{"formula": "a bilayer of WSSe (Se-W-S from the bottom) on WSSe (S-W-Se from the bottom) in AbA BcB stacking", "case": "sites lettered from the bottom, anions in capitals, doped by two symmetric gates, carriers at 300 K, atoms held fixed", "xc": "DFT (LDA)", "remark": "not checked against measurements; rough if the carriers fill a light pocket", "Fermi level position with respect to the VBM for 3×10¹³ holes/cm² [meV]": -48, "Fermi level position with respect to the VBM for 1×10¹³ holes/cm² [meV]": 2, "Fermi level position with respect to the VBM for 0.3×10¹³ holes/cm² [meV]": 40, "Fermi level (CBM set to zero) when doped with 0.3×10¹³ electrons per square centimetre [meV]": -69, "Fermi level (CBM set to zero) when doped with 1×10¹³ electrons per square centimetre [meV]": -36, "Fermi level (CBM set to zero) when doped with 3×10¹³ electrons per square centimetre [meV]": 0}
{"formula": "3L MoSe2 (AbA CaC AbA)", "case": "notation starts at the bottom, capitals mark anions, charge added by symmetric dual gating, carriers thermalized at 300 K, structure kept fixed", "xc": "rev-vdW-DF2 with spin-orbit coupling", "remark": "not checked against measurements; rough if the carriers fill a light pocket", "Fermi level position with respect to the VBM for 3×10¹³ holes/cm² [meV]": -57, "Fermi level position with respect to the VBM for 1×10¹³ holes/cm² [meV]": -7, "Fermi level position with respect to the VBM for 0.3×10¹³ holes/cm² [meV]": 32, "Fermi level (CBM set to zero) when doped with 0.3×10¹³ electrons per square centimetre [meV]": -61, "Fermi level (CBM set to zero) when doped with 1×10¹³ electrons per square centimetre [meV]": -27, "Fermi level (CBM set to zero) when doped with 3×10¹³ electrons per square centimetre [meV]": 8}
{"formula": "a 3-layer stack of WS2 in AbA BcB AbA stacking", "case": "sites lettered from the bottom, anions in capitals, doped by two symmetric gates, carriers at 300 K, atoms held fixed", "xc": "DFT (LDA)", "remark": "not checked against measurements; rough if the carriers fill a light pocket", "Fermi level position with respect to the VBM for 3×10¹³ holes/cm² [meV]": -99, "Fermi level position with respect to the VBM for 1×10¹³ holes/cm² [meV]": -23, "Fermi level position with respect to the VBM for 0.3×10¹³ holes/cm² [meV]": 20, "Fermi level (CBM set to zero) when doped with 0.3×10¹³ electrons per square centimetre [meV]": -73, "Fermi level (CBM set to zero) when doped with 1×10¹³ electrons per square centimetre [meV]": -40, "Fermi level (CBM set to zero) when doped with 3×10¹³ electrons per square centimetre [meV]": -6}
{"formula": "van der Waals stack of 3 WSe2 monolayers in AbA/BcB/AbA registry", "case": "notation starts at the bottom, capitals mark anions, charge added by symmetric dual gating, carriers thermalized at 300 K, structure kept fixed", "xc": "rev-vdW-DF2", "remark": "not checked against measurements; rough if the carriers fill a light pocket", "Fermi level position with respect to the VBM for 3×10¹³ holes/cm² [meV]": -67, "Fermi level position with respect to the VBM for 1×10¹³ holes/cm² [meV]": -10, "Fermi level position with respect to the VBM for 0.3×10¹³ holes/cm² [meV]": 30, "Fermi level (CBM set to zero) when doped with 0.3×10¹³ electrons per square centimetre [meV]": -67, "Fermi level (CBM set to zero) when doped with 1×10¹³ electrons per square centimetre [meV]": -34, "Fermi level (CBM set to zero) when doped with 3×10¹³ electrons per square centimetre [meV]": 1}
{"formula": "3-layer stack of BN in Ab Bc Ab stacking", "case": "notation starts at the bottom, capitals mark anions, charge added by symmetric dual gating, carriers thermalized at 300 K, structure kept fixed", "xc": "DFT (LDA)", "remark": "not checked against measurements; rough if the carriers fill a light pocket", "Fermi level position with respect to the VBM for 3×10¹³ holes/cm² [meV]": -8, "Fermi level position with respect to the VBM for 1×10¹³ holes/cm² [meV]": 28, "Fermi level position with respect to the VBM for 0.3×10¹³ holes/cm² [meV]": 61}
{"formula": "antiparallel WS2-on-MoS2 heterobilayer with AbA CbC stacking", "case": "stacking written from the bottom layer up, anion sites capitalized, lattice mismatch fully accommodated by strain, field-effect doping with two symmetric gates, 300 K electronic temperature, no relaxation upon doping", "xc": "rev-vdW-DF2", "remark": "not checked against measurements; rough if the carriers fill a light pocket", "Fermi level position with respect to the VBM for 3×10¹³ holes/cm² [meV]": -60, "Fermi level position with respect to the VBM for 1×10¹³ holes/cm² [meV]": -4, "Fermi level position with respect to the VBM for 0.3×10¹³ holes/cm² [meV]": 35, "Fermi level (CBM set to zero) when doped with 0.3×10¹³ electrons per square centimetre [meV]": -33, "Fermi level (CBM set to zero) when doped with 1×10¹³ electrons per square centimetre [meV]": 0, "Fermi level (CBM set to zero) when doped with 3×10¹³ electrons per square centimetre [meV]": 18}
{"formula": "van der Waals stack of 3 MoS2 monolayers in AbA/BcB/AbA registry", "case": "notation starts at the bottom, capitals mark anions, charge added by symmetric dual gating, carriers thermalized at 300 K, structure kept fixed", "xc": "rev-vdW-DF2 with spin-orbit coupling", "remark": "not checked against measurements; rough if the carriers fill a light pocket", "Fermi level position with respect to the VBM for 3×10¹³ holes/cm² [meV]": -83, "Fermi level position with respect to the VBM for 1×10¹³ holes/cm² [meV]": -16, "Fermi level position with respect to the VBM for 0.3×10¹³ holes/cm² [meV]": 26, "Fermi level (CBM set to zero) when doped with 0.3×10¹³ electrons per square centimetre [meV]": -60, "Fermi level (CBM set to zero) when doped with 1×10¹³ electrons per square centimetre [meV]": -26, "Fermi level (CBM set to zero) when doped with 3×10¹³ electrons per square centimetre [meV]": 8}
{"formula": "bilayer HfS2 (antiparallel, AbC AcB stacking)", "case": "notation starts at the bottom, capitals mark anions, charge added by symmetric dual gating, carriers thermalized at 300 K, structure kept fixed", "xc": "r²SCAN+rVV10", "remark": "not checked against measurements; rough if the carriers fill a light pocket", "Fermi level position with respect to the VBM for 3×10¹³ holes/cm² [meV]": -76, "Fermi level position with respect to the VBM for 1×10¹³ holes/cm² [meV]": -20, "Fermi level position with respect to the VBM for 0.3×10¹³ holes/cm² [meV]": 24, "Fermi level (CBM set to zero) when doped with 0.3×10¹³ electrons per square centimetre [meV]": -62, "Fermi level (CBM set to zero) when doped with 1×10¹³ electrons per square centimetre [meV]": -29, "Fermi level (CBM set to zero) when doped with 3×10¹³ electrons per square centimetre [meV]": 7}